We ran hybrid DFT (HSE06) on F substituting for S in sulvanite-type Cu3TaS4 and found that its transition level above valence band (+1/0) is 1.98 eV, its transition level below conduction band (+1/0) is 0.94 eV, its transition level above valence band (0/-1) is 2.64 eV and its transition level below conduction band (0/-1) is 0.28 eV.

When Zn vacancy in ZnGa2SiAs4 (space group I-42m) (in the growth that favours it most) is calculated with r2SCAN with HSE06 band edges (remark: further charges may be stable), the formation energy with Fermi level in mid gap is 1.03 eV.

When Na substituting for Sr in lithium strontium phosphide Li4SrP2 (space group R-3m) is calculated with r2SCAN with HSE06 band edges, the transition level above valence band (0/-1) is 0.04 eV and the transition level below conduction band (0/-1) is 1.61 eV.

When Si substituting for B in h-BN (space group P6_3/mmc) is calculated with r2SCAN+rVV10 with HSE06 band edges (remark: The perfect crystal gains by a distortion that a defect or a carrier set off in another calculation, so it is probably unstable at 0 K, and these numbers are for the undistorted form), the unpaired electrons (charge +1) is 0.00, the unpaired electrons (charge 0) is 1 and the unpaired electrons (charge -1) is 0.00.

When the (1 1 0) surface plane of vanadium iron antimonide VFeSb (space group F-43m) (terminated by VFeSb over VFeSb) is calculated with DFT (r2SCAN), the work function is 4.51 eV.

We ran hybrid DFT (HSE06) on the (001) surface of MgCdS2 (space group P-4m2) (ending in half a plane of Cd over S, from the bulk band edges) and found that its ionization energy is 6.53 eV.

We ran DFT (r2SCAN) on the chromium tin oxide CrSnO4 (space group P2_1/c) and found that its nearest neighbours (Cr–O) is 1.90 Å and its nearest neighbours (Sn–O) is 2.02 Å.

When the praseodymium iridium phosphide PrIrP (space group I4_1md) is calculated with DFT (r2SCAN), the energy of formation is -1.27 eV/atom.